Calculated properties

r²SCAN predicts that the (102) surface plane of GaHg2CuS4 [I-4, no. 82] has a surface energy of 0.39 J/m².